Compound  Space group  Functional  L* (CIELAB colour)  a*  CIELAB yellow-blue coordinate b*  Metric chroma C*$_{ab}$
CaPdSi2  Immm  DFT-r2SCAN  76  -1  3  3
ZrV$_3$B$_4$  #25  DFT-r2SCAN  76  1  0.00  1
Ca2ZnGa7  P-4m2  DFT-r2SCAN  82  1  -2  2
Zr$_4$NbRu$_5$  #123  DFT-r2SCAN  77  0.00  0.00  0.00
ScMgZr$_2$  #25  DFT-r2SCAN  80  1  2  2
Pd4PtSn  Cmmm  DFT-r2SCAN  82  2  3  3
LaAu$_3$Al  #194  DFT-r2SCAN  81  2  5  5
Mn$_6$CoRh  #123  DFT-r2SCAN  82  0.00  3  3